First-principles data

## In$_{2}$Mg, (010)-oriented film, ~9 Å thick ({001} of the parent tetragonal lattice), outermost In replaced by Ga
GGA-PBEsol results
work function Φ: 3.90 eV

## AlNaSi(100) surface (P4/nmm), film thickness 10.2 Å
r²SCAN results
work function Φ: 3.65 eV